one-shot HSE06 on r2SCAN+rVV10 orbitals and geometries predicts that a t-ZrO2 (110) slab in vacuum (P42/nmc, 6 cation layers) (indexed in a 3.6 × 3.6 × 5.2 Å basis, double-sided NH3 adsorption, 2 per side per 26 Å² cell) (remark: not checked against measurements) has a relative energy of the parent bulk polymorph, referenced to bulk monoclinic P21/c of 96.6 meV per cation.